Relaxed structures from a DFT study of these cases:
- an O vacancy with added H near the interface of amorphous HfO2 on amorphous Al2O3
- an O vacancy near the interface of amorphous HfO2 on amorphous Al2O3

They can include metastable forms and reference structures, such as a clean host or a free molecule. Learned potentials proposed many of the starting structures, and made any amorphous part.

A periodic cell (Al52HHf40O157, net moment 1 μB), relaxed in r2SCAN:
250
Lattice="11 0 0 0 11 0 0 0 23.3476" pbc="T T T"
Al 7.807 5.753 0.019
Al 3.314 7.173 0.03
O 0.769 4.525 0.166
Hf 0.061 6.565 0.267
Hf 1.202 9.512 0.342
O 2.433 0.18 0.542
Hf 4.703 2.311 0.468
O 9.688 3.087 0.52
O 3.767 5.462 0.535
O 7.13 7.264 0.672
Hf 8.184 1.852 0.824
Hf 4.52 10 0.979
Hf 8.072 8.961 1.091
O 1.758 7.617 1.173
O 10.052 8.236 1.158
O 4.433 7.838 1.332
O 8.612 10.995 1.488
O 7.497 4.973 1.608
O 1.003 1.949 1.689
O 6.321 9.845 1.803
Hf 5.371 5.834 1.858
O 4.413 1.161 2.03
O 5.072 3.772 1.973
O 10.197 5.645 2.023
Hf 0.08 3.777 2.165
O 0.881 9.875 2.352
O 7.066 1.773 2.625
O 3.441 9.939 2.662
Hf 2.351 0.728 2.767
O 1.655 4.422 3.046
Hf 2.893 8 3.075
Hf 10.658 8.361 3.154
O 8.438 9.042 3.175
O 3.906 6.285 3.324
Hf 8.438 5.261 3.354
Hf 7.38 10.902 3.383
O 9.548 3.476 3.539
O 6.592 6.456 3.505
Hf 5.288 2.633 3.674
O 1.167 7.198 3.691
O 3.475 1.834 4.145
O 9.414 6.967 4.18
O 1.252 0.86 4.447
O 7.088 3.965 4.354
O 8.962 0.56 4.497
O 4.506 4.227 4.618
Hf 2.605 5.16 4.613
Hf 7.452 7.933 4.733
O 6.347 9.747 4.727
O 3.193 8.515 4.967
O 10.759 9.167 4.983
O 6.449 1.545 5.147
Hf 8.387 2.509 5.06
Hf 10.763 0.11 5.492
O 1.897 3.51 5.562
Hf 5.706 5.556 5.642
O 7.74 6.049 5.757
O 5.75 7.584 5.87
O 1.298 6.05 6.025
Hf 4.623 9.274 6.022
O 4.166 0.253 6.068
Hf 2.624 1.627 6.103
O 10.026 5.065 6.11
Hf 10.501 7.17 6.078
O 10.282 2.091 6.191
O 8.575 8.596 6.223
O 3.796 5.867 6.457
O 1.411 0.015 6.831
O 8.082 3.162 6.919
O 4.328 2.801 6.988
Hf 0.608 4.109 6.992
Hf 5.642 1.223 7.177
O 0.885 8.209 7.299
O 9.891 10.62 7.416
O 7.717 0.809 7.5
O 6.261 5.004 7.52
Hf 8.405 5.099 7.489
Hf 2.517 6.958 7.639
Hf 7.911 9.821 7.58
O 5.868 10.104 7.679
O 1.588 2.422 7.827
O 3.678 8.694 7.833
O 9.582 6.9 7.856
Hf 9.407 1.789 8.091
O 10.053 3.798 8.421
O 1.475 5.318 8.367
Hf 0.638 9.932 8.359
Hf 4.86 4.02 8.61
O 3.851 0.77 8.65
O 5.987 2.342 8.908
O 4.104 5.897 9.284
O 10.991 0.817 9.367
O 8.37 9.21 9.362
Hf 4.268 9.909 9.415
O 8.356 5.466 9.545
Hf 2.209 1.653 9.601
O 3.161 3.516 9.663
O 2.112 10.328 9.751
O 2.159 7.311 9.856
Hf 9.417 7.312 9.861
O 10.957 8.689 9.911
O 8.836 2.167 9.996
O 5.782 8.444 10
Hf 2.153 5.238 10.255
O 5.853 10.93 10.407
Hf 9.578 4.033 10.522
O 0.769 3.789 10.565
O 5.612 3.974 10.758
Hf 5.612 1.878 10.86
Hf 4.55 7.106 10.851
O 10.516 6.037 11.013
Hf 7.243 9.589 11.063
O 3.721 1.515 11.224
O 3.615 8.913 11.217
Hf 10.208 0.82 11.291
Hf 1.499 8.853 11.323
O 8.383 7.858 11.499
O 1.295 1.445 11.579
O 8.274 0.227 11.764
O 3.143 5.984 11.945
Al 6.531 4.739 12.002
O 6.158 6.478 11.987
O 10.164 2.676 12.111
O 8.259 4.424 12.052
O 10.996 10.102 12.105
Al 0.872 3.166 12.232
Al 2.756 1.194 12.709
O 6.505 2.013 12.672
Al 10.716 6.25 12.777
O 1.079 7.438 12.83
Al 7.481 7.308 12.963
O 6.818 9.065 12.989
O 0.627 4.759 13.121
Al 8.145 1.29 13.324
O 2.117 10.484 13.252
O 2.244 2.891 13.376
O 4.294 0.568 13.554
O 9.035 6.315 13.587
Al 2.705 6.623 13.593
O 9.844 0.719 13.689
O 6.514 4.505 13.779
Al 0.345 10.658 13.89
Al 8.302 4.503 13.998
O 3.489 8.214 14.021
Al 5.657 1.451 14.152
O 8.622 2.78 14.303
O 4.345 5.895 14.252
Al 3.58 10.019 14.257
O 7.054 0.403 14.52
Al 1.511 4.098 14.688
O 6.74 7.295 14.725
Al 6.833 9.636 14.675
O 0.858 1.197 14.937
Al 10.219 2.104 14.93
Al 5.207 4.521 14.955
Al 4.875 7.482 14.971
O 1.971 5.838 15.078
O 10.819 9.615 15.22
O 5.168 9.472 15.305
O 5.217 2.64 15.388
O 10.822 3.804 15.367
O 8.216 9.128 15.663
O 8.365 5.189 15.822
O 3.149 10.893 15.766
Al 8.209 7.235 15.866
Al 2.208 1.382 16.044
O 2.401 3.227 16.005
O 9.988 7.043 16.21
O 9.63 1.214 16.339
Al 10.26 5.178 16.447
Al 9.295 10.406 16.382
Al 0.055 8.433 16.51
O 4.333 7.191 16.646
Al 2.339 6.251 16.818
Al 4.35 10.305 17.001
Al 5.509 2.345 17.173
O 1.639 7.912 17.158
H 5.954 4.989 17.321
O 7.216 2.935 17.373
O 0.765 5.486 17.353
O 5.388 0.659 17.522
Al 7.656 4.772 17.458
O 7.357 7.038 17.484
O 7.999 0.008 17.614
Al 8.484 1.699 17.558
O 10.341 9.679 17.644
O 2.566 1.57 17.749
Al 2.581 3.41 17.795
Al 5.613 7.56 17.803
O 9.584 4.443 17.973
O 3.222 5.191 17.99
O 5.491 9.27 17.969
O 2.952 10.078 18.181
O 4.459 3.177 18.422
Al 4.922 4.979 18.605
Al 6.747 10.34 18.632
Al 2.12 8.664 18.691
O 1.192 3.53 18.949
Al 0.207 5.035 19.029
O 9.108 2.087 19.136
Al 2.703 0.515 19.244
O 7.673 5.17 19.225
O 5.338 6.62 19.241
Al 10.697 10.388 19.233
Al 7.998 7.032 19.33
O 0.863 0.656 19.521
O 9.709 7.014 19.545
O 7.556 8.91 19.462
Al 8.846 3.862 19.65
O 0.708 9.025 19.698
O 3.07 7.928 19.949
O 1.109 6.281 19.966
O 6.7 0.445 20.119
Al 1.013 2.309 20.211
O 2.765 1.99 20.305
O 5.347 4.461 20.346
Al 3.975 3.213 20.447
O 9.462 10.8 20.4
Al 8.265 1.288 20.542
Al 0.018 7.6 20.483
O 3.797 10.653 20.525
O 10.316 4.243 20.561
Al 2.689 6.324 20.785
O 7.866 3.055 20.915
Al 5.756 6.14 21.042
O 2.966 4.542 21.13
O 7.273 7.065 21.06
Al 7.243 8.809 21.194
Al 3.986 8.902 21.153
Al 5.284 0.332 21.281
O 5.089 2.262 21.447
O 5.654 9.412 21.592
Al 6.408 3.514 21.685
O 4.327 6.989 21.741
O 0.497 2.422 21.921
O 0.098 8.126 22.195
Al 9.558 10.651 22.15
O 8.483 1.026 22.325
Al 10.4 3.885 22.371
O 6.427 5.131 22.442
O 1.943 6.364 22.433
O 8.394 9.34 22.441
O 9.463 5.558 22.731
O 3.118 8.986 22.784
Al 2.514 4.582 22.915
O 0.094 10.98 22.9
O 5.169 0.424 23.057
O 2.841 2.818 23.238
Al 1.361 1.565 23.297
O 6.632 2.748 23.331

A periodic cell (Al52HHf40O157, net moment 1 μB), relaxed in r2SCAN:
250
Lattice="11 0 0 0 11 0 0 0 23.3476" pbc="T T T"
O 6.639 2.705 0.016
Al 3.331 7.17 0.019
O 0.785 4.531 0.149
Al 7.859 5.74 0.088
Hf 0.091 6.567 0.262
Hf 1.208 9.52 0.358
O 2.433 0.186 0.548
Hf 4.695 2.295 0.45
O 9.702 3.084 0.512
O 3.771 5.459 0.52
O 7.164 7.245 0.741
Hf 8.207 1.837 0.839
Hf 4.53 9.982 0.987
O 10.082 8.258 1.141
Hf 8.091 8.956 1.087
O 1.771 7.616 1.176
O 4.451 7.833 1.317
O 8.629 10.979 1.504
O 1.002 1.95 1.686
O 7.55 4.943 1.661
Hf 5.407 5.811 1.819
O 6.336 9.837 1.798
O 4.423 1.162 2.035
O 5.087 3.762 1.959
O 10.243 5.679 2.029
Hf 0.088 3.787 2.156
O 0.889 9.866 2.366
O 7.1 1.764 2.649
O 3.448 9.931 2.664
Hf 2.354 0.724 2.766
O 1.669 4.402 3.044
Hf 2.921 7.982 3.073
Hf 10.682 8.31 3.146
O 8.447 9.017 3.17
O 3.925 6.267 3.304
Hf 8.447 5.249 3.417
Hf 7.385 10.88 3.382
O 9.562 3.47 3.543
O 6.585 6.439 3.515
Hf 5.289 2.623 3.662
O 1.205 7.163 3.701
O 3.475 1.829 4.145
O 9.437 6.962 4.194
O 1.256 0.85 4.446
O 7.083 3.944 4.365
O 8.965 0.523 4.498
O 4.503 4.218 4.607
Hf 2.61 5.159 4.6
Hf 7.46 7.924 4.73
O 6.35 9.729 4.73
Hf 8.387 2.474 5.045
O 3.22 8.485 4.969
O 10.787 9.134 4.976
O 6.441 1.527 5.143
Hf 10.77 0.085 5.482
O 1.895 3.513 5.562
Hf 5.716 5.543 5.615
O 7.759 6.017 5.718
O 5.771 7.57 5.891
Hf 4.633 9.26 6.036
O 4.158 0.235 6.065
Hf 2.622 1.624 6.099
O 10.052 5.075 6.107
O 1.33 6.046 6.053
Hf 10.527 7.176 6.092
O 10.277 2.063 6.169
O 8.58 8.585 6.221
O 3.817 5.832 6.482
O 1.408 0.01 6.834
O 8.095 3.156 6.896
O 4.319 2.793 6.965
Hf 0.63 4.128 7.005
Hf 5.637 1.216 7.164
O 0.912 8.192 7.326
O 9.891 10.599 7.408
O 7.719 0.803 7.474
O 6.279 4.996 7.5
Hf 8.418 5.09 7.473
Hf 7.907 9.816 7.572
Hf 2.557 6.934 7.663
O 5.865 10.108 7.686
O 1.581 2.431 7.824
O 9.583 6.904 7.856
O 3.681 8.69 7.853
Hf 9.41 1.779 8.064
O 10.053 3.797 8.401
O 1.468 5.336 8.416
Hf 0.639 9.92 8.356
O 3.819 0.778 8.637
Hf 4.852 4.032 8.57
O 5.958 2.336 8.888
O 4.075 5.898 9.276
O 10.979 0.809 9.353
O 8.353 9.215 9.363
Hf 4.248 9.94 9.43
O 8.352 5.464 9.529
Hf 2.178 1.656 9.602
O 3.174 3.511 9.68
O 2.099 10.323 9.756
O 2.216 7.307 9.949
Hf 9.406 7.314 9.86
O 10.96 8.677 9.917
O 8.822 2.163 9.962
O 5.74 8.463 10.006
Hf 2.155 5.215 10.298
O 5.833 10.96 10.41
O 0.772 3.739 10.535
Hf 9.568 4.02 10.493
O 5.644 4.007 10.681
Hf 4.482 7.142 10.847
Hf 5.552 1.916 10.85
O 10.525 6.031 10.987
Hf 7.207 9.593 11.059
O 3.672 1.478 11.216
Hf 10.171 0.796 11.266
Hf 1.486 8.875 11.349
O 3.603 8.957 11.28
O 8.355 7.86 11.492
O 1.257 1.398 11.575
O 8.254 0.214 11.754
Al 6.544 4.786 11.924
O 8.258 4.435 12.016
O 3.181 5.959 12.029
O 6.113 6.513 11.976
O 10.119 2.649 12.077
O 10.96 10.095 12.122
Al 0.822 3.115 12.201
O 6.503 2.011 12.632
Al 2.729 1.165 12.711
Al 10.701 6.244 12.757
O 1.078 7.433 12.828
Al 7.452 7.323 12.962
O 6.798 9.086 13.002
O 0.58 4.722 13.058
Al 8.101 1.294 13.305
O 2.091 10.446 13.281
O 2.141 2.833 13.381
O 4.273 0.556 13.561
O 9.023 6.312 13.557
Al 2.677 6.636 13.64
O 9.792 0.725 13.69
O 6.5 4.594 13.723
Al 0.297 10.67 13.894
Al 8.269 4.521 13.963
Al 5.597 1.53 14.127
O 3.511 8.159 14.167
O 8.571 2.794 14.277
Al 4.905 4.221 14.338
Al 3.575 10.004 14.289
O 6.987 0.451 14.523
O 4.241 5.822 14.546
Al 1.418 4.072 14.627
O 6.742 7.287 14.716
Al 6.779 9.684 14.68
Al 10.154 2.101 14.92
O 0.796 1.192 14.957
O 1.757 5.855 15.015
Al 4.936 7.404 15.116
O 10.732 9.652 15.221
O 10.756 3.8 15.341
O 5.223 2.734 15.444
O 5.139 9.502 15.372
O 8.138 9.155 15.701
O 8.322 5.187 15.791
O 3.127 10.955 15.754
Al 8.187 7.245 15.862
Al 2.163 1.427 16.026
O 2.339 3.27 15.965
O 9.955 7.071 16.145
O 9.57 1.239 16.345
Al 10.102 5.125 16.415
Al 9.217 10.442 16.397
Al 10.962 8.487 16.501
Al 1.891 6.245 16.725
O 4.836 7.08 16.854
H 5.976 4.921 16.982
Al 4.305 10.407 17.004
O 1.582 7.957 17.104
Al 5.459 2.469 17.232
O 7.171 2.943 17.432
O 0.49 5.534 17.404
Al 7.634 4.754 17.459
O 7.928 0.051 17.619
O 5.303 0.782 17.628
Al 8.455 1.738 17.581
O 7.514 6.986 17.55
O 2.569 1.635 17.721
O 3.005 5.331 17.689
O 10.283 9.722 17.657
Al 2.553 3.473 17.762
O 9.452 4.313 17.916
Al 4.726 5.511 17.904
O 5.396 9.409 18.009
Al 5.95 7.793 18.089
O 2.889 10.128 18.151
O 4.401 3.491 18.323
Al 6.639 10.49 18.631
Al 2.125 8.679 18.661
O 1.177 3.615 18.932
Al 0.135 5.098 19.106
Al 2.719 0.569 19.228
O 9.087 2.037 19.173
O 7.661 5.114 19.243
O 5.361 6.554 19.229
Al 10.717 10.437 19.232
Al 8.08 6.88 19.386
O 7.344 8.808 19.363
O 0.884 0.709 19.538
O 9.789 6.913 19.57
Al 8.815 3.8 19.657
O 0.707 9.04 19.659
O 1.171 6.314 19.942
O 3.098 7.958 19.913
O 6.704 0.447 20.163
O 2.845 2.086 20.206
Al 1.086 2.379 20.199
Al 4.093 3.321 20.358
O 9.448 10.738 20.394
O 10.29 4.258 20.548
O 5.478 4.402 20.513
Al 0.077 7.618 20.488
O 3.78 10.678 20.517
Al 8.273 1.268 20.597
Al 2.745 6.347 20.779
O 7.926 3.036 21.01
Al 5.773 6.062 21.038
O 2.995 4.572 21.086
O 7.297 7.028 21.054
Al 3.978 8.924 21.147
Al 7.202 8.777 21.157
Al 5.256 0.366 21.296
O 5.082 2.232 21.455
O 5.64 9.414 21.58
Al 6.433 3.518 21.747
O 4.345 6.99 21.718
O 0.524 2.446 21.898
Al 9.569 10.588 22.146
O 0.113 8.147 22.184
O 8.505 0.966 22.356
Al 10.398 3.888 22.365
O 1.956 6.376 22.415
O 8.374 9.291 22.408
O 6.455 5.149 22.57
O 9.488 5.565 22.737
O 3.118 8.985 22.779
Al 2.533 4.582 22.876
O 0.102 10.975 22.883
O 5.16 0.403 23.069
O 2.836 2.82 23.225
Al 1.364 1.576 23.293

A periodic cell (Al52HHf40O157, charge -1), relaxed in r2SCAN:
250
Lattice="11 0 0 0 11 0 0 0 23.3476" pbc="T T T"
O 0.775 4.509 0.163
Hf 0.07 6.542 0.24
Hf 1.203 9.481 0.326
O 2.442 0.154 0.538
Hf 4.723 2.342 0.457
O 9.697 3.075 0.526
O 3.767 5.446 0.524
O 7.122 7.262 0.653
Hf 8.187 1.848 0.812
Hf 4.531 9.979 0.918
Hf 8.081 8.947 1.086
O 1.766 7.58 1.151
O 10.062 8.218 1.159
O 4.433 7.822 1.296
O 8.609 10.987 1.488
O 7.512 4.979 1.566
O 1.014 1.923 1.7
Hf 5.378 5.846 1.834
O 6.323 9.836 1.78
O 4.407 1.211 2.03
O 5.1 3.792 1.976
O 10.221 5.643 2.027
Hf 0.092 3.761 2.156
O 0.934 9.803 2.365
O 7.066 1.768 2.63
O 3.493 9.94 2.623
Hf 2.376 0.71 2.764
O 1.668 4.395 3.043
Hf 2.904 8.01 3.034
Hf 10.683 8.294 3.149
O 8.436 9.025 3.17
Hf 8.44 5.249 3.306
O 3.918 6.298 3.319
Hf 7.384 10.888 3.361
O 9.55 3.467 3.526
O 6.611 6.453 3.488
Hf 5.277 2.639 3.672
O 1.209 7.146 3.682
O 3.472 1.825 4.158
O 9.403 6.941 4.187
O 7.099 3.98 4.345
O 1.247 0.847 4.439
O 8.944 0.56 4.506
O 4.49 4.231 4.624
Hf 2.58 5.193 4.603
Hf 7.437 7.928 4.728
O 6.348 9.757 4.725
O 3.176 8.575 4.921
O 10.753 9.149 4.957
Hf 8.374 2.516 5.061
O 6.427 1.581 5.177
Hf 10.753 0.094 5.481
O 1.889 3.524 5.568
Hf 5.676 5.561 5.656
O 7.702 6.08 5.814
O 5.715 7.594 5.834
O 1.246 6.054 6.025
Hf 4.6 9.283 6.013
O 4.154 0.266 6.088
Hf 2.603 1.632 6.101
O 9.984 5.056 6.129
Hf 10.437 7.162 6.098
O 10.269 2.09 6.197
O 8.568 8.596 6.22
O 3.758 5.912 6.43
O 1.391 0.011 6.828
O 8.06 3.156 6.928
O 4.305 2.808 7.029
Hf 0.58 4.096 6.989
Hf 5.622 1.234 7.202
O 0.835 8.216 7.295
O 9.87 10.622 7.406
O 7.693 0.811 7.547
O 6.214 4.993 7.534
Hf 8.367 5.091 7.513
Hf 2.456 6.964 7.632
Hf 7.892 9.823 7.58
O 5.851 10.096 7.681
O 1.569 2.409 7.833
O 3.65 8.685 7.817
O 9.548 6.889 7.882
Hf 9.393 1.796 8.105
O 1.505 5.269 8.343
O 10.028 3.802 8.441
Hf 0.609 9.939 8.364
O 3.844 0.755 8.67
Hf 4.837 4.013 8.661
O 5.97 2.348 8.953
O 4.098 5.901 9.319
O 10.966 0.811 9.374
O 8.338 9.21 9.363
Hf 4.254 9.878 9.413
Hf 2.202 1.641 9.607
O 8.314 5.461 9.571
O 3.13 3.511 9.69
O 2.095 10.317 9.749
O 2.035 7.289 9.806
Hf 9.383 7.316 9.883
O 10.908 8.708 9.911
O 8.823 2.173 10.015
O 5.784 8.428 10.007
Hf 2.122 5.254 10.26
O 5.813 10.914 10.435
O 0.72 3.831 10.582
Hf 9.531 4.043 10.564
O 5.576 3.969 10.84
Hf 5.595 1.866 10.901
Hf 4.608 7.063 10.888
O 10.456 6.051 11.048
Hf 7.226 9.596 11.078
O 3.703 1.511 11.239
O 3.592 8.845 11.174
Hf 10.191 0.828 11.309
Hf 1.474 8.83 11.308
O 8.376 7.879 11.528
O 1.276 1.471 11.573
O 8.24 0.243 11.768
O 3.125 6.007 11.931
O 6.192 6.446 12.018
O 10.144 2.679 12.136
O 8.222 4.408 12.129
Al 6.488 4.689 12.134
O 10.99 10.104 12.098
Al 0.849 3.19 12.241
Al 2.733 1.224 12.729
O 6.489 2.052 12.707
Al 10.697 6.262 12.81
O 1.063 7.447 12.82
Al 7.485 7.309 12.995
O 6.782 9.066 12.99
O 0.6 4.771 13.129
O 2.117 10.507 13.231
Al 8.125 1.29 13.345
O 2.223 2.915 13.38
O 4.276 0.622 13.592
O 9.023 6.33 13.634
Al 2.734 6.642 13.594
O 9.823 0.703 13.681
O 6.492 4.525 13.933
Al 0.341 10.645 13.885
O 3.464 8.259 14.009
Al 8.294 4.495 14.091
Al 5.648 1.491 14.199
O 4.42 5.991 14.189
O 8.596 2.757 14.337
Al 3.564 10.051 14.258
O 7.03 0.405 14.524
Al 1.478 4.112 14.711
O 6.753 7.327 14.745
Al 6.836 9.637 14.681
O 0.839 1.171 14.914
Al 10.207 2.094 14.931
O 2.006 5.838 15.043
Al 4.873 7.551 14.953
Al 5.106 4.581 15.078
O 10.854 9.581 15.21
O 10.768 3.811 15.343
O 5.162 9.483 15.294
O 5.237 2.673 15.433
O 8.254 9.138 15.622
O 3.117 10.88 15.776
O 8.373 5.173 15.898
Al 8.233 7.242 15.882
O 2.254 3.159 16.036
Al 2.146 1.347 16.081
H 3.982 4.645 16.17
O 9.646 1.18 16.337
O 10.005 7.024 16.25
Al 9.316 10.381 16.389
Al 10.266 5.15 16.518
Al 0.091 8.405 16.51
O 4.301 7.203 16.623
Al 2.45 6.218 16.808
Al 4.319 10.32 17.017
Al 5.514 2.354 17.201
O 1.664 7.876 17.154
Al 7.303 4.774 17.348
O 0.87 5.424 17.298
O 7.236 2.874 17.375
O 5.382 0.659 17.528
O 7.341 7.149 17.459
Al 8.499 1.658 17.558
O 10.379 9.669 17.639
O 8.003 10.967 17.611
O 2.567 1.536 17.77
Al 2.59 3.405 17.789
Al 5.599 7.571 17.777
O 5.457 9.278 17.954
O 9.815 4.388 18.065
O 3.198 5.253 18.187
O 2.932 10.061 18.189
O 4.405 3.151 18.422
Al 4.97 4.98 18.469
Al 6.72 10.34 18.627
Al 2.122 8.632 18.684
O 1.285 3.487 19.008
Al 0.3 4.953 18.993
O 9.139 2.049 19.121
O 7.737 5.177 19.07
O 5.389 6.629 19.217
Al 10.71 10.365 19.241
Al 2.707 0.491 19.263
Al 7.962 7.039 19.283
O 7.474 8.917 19.485
O 0.872 0.633 19.554
Al 8.898 3.868 19.563
O 9.643 7.155 19.581
O 0.733 9.013 19.711
O 3.081 7.894 19.929
O 1.068 6.264 19.951
O 6.698 0.452 20.119
Al 1.046 2.275 20.252
O 5.382 4.45 20.282
O 2.795 1.937 20.358
Al 3.993 3.208 20.382
O 9.462 10.778 20.395
Al 8.274 1.295 20.522
Al 0.005 7.597 20.479
O 3.835 10.611 20.51
O 10.342 4.195 20.582
Al 2.685 6.268 20.707
O 7.879 3.075 20.853
Al 5.744 6.116 20.997
O 2.991 4.511 21.128
O 7.274 7.024 21.061
Al 4.004 8.863 21.138
Al 7.231 8.773 21.212
Al 5.289 0.338 21.279
O 5.098 2.27 21.428
Al 6.418 3.512 21.632
O 4.336 6.973 21.72
O 5.653 9.395 21.67
O 0.515 2.387 21.953
Al 9.556 10.642 22.139
O 0.113 8.116 22.2
O 8.498 1.033 22.311
Al 10.405 3.857 22.361
O 6.397 5.114 22.426
O 1.949 6.335 22.39
O 8.397 9.329 22.443
O 9.463 5.549 22.728
O 3.106 8.964 22.76
Al 2.52 4.566 22.893
O 0.083 10.949 22.919
O 5.173 0.451 23.056
Al 1.388 1.548 23.31
O 2.847 2.809 23.257
O 6.657 2.751 23.302
Al 7.791 5.761 23.306
Al 3.313 7.145 23.335
